[DFT (PBE)] TaMoTe4, sheet: mean distance to the nearest neighbour = 2.778 Å, height between the outermost atoms = 4.335 Å, lattice constant a = 3.362 Å, lattice constant b = 13.06 Å, mean distance from the Mo site to its 8 nearest neighbours = 2.819 Å
[DFT (PBE)] Ti2NbN3 (P-3m1, No. 164), +1.5% strain along the [0001] axis, no transverse cell relaxation: mean distance to the nearest neighbour = 2.147 Å, shortest distance from Ti to its first shell of neighbours = 2.129 Å, longest distance from Ti to its first shell of neighbours = 2.147 Å
[DFT (PBE)] NiFe (Cm, No. 8), (001) plane strained biaxially by +2%, remaining dimensions unchanged: mean distance to the nearest neighbour = 2.503 Å, shortest distance from Fe to its first shell of neighbours = 2.486 Å, longest distance from Fe to its first shell of neighbours = 2.617 Å
[DFT (PBEsol)] dimolybdenum nitride (I4_1/amd, No. 141), (001) plane strained biaxially by +3.6%, remaining dimensions unchanged: mean distance to the nearest neighbour = 2.076 Å, shortest distance from Mo to its first shell of neighbours = 2.076 Å, longest distance from Mo to its first shell of neighbours = 2.186 Å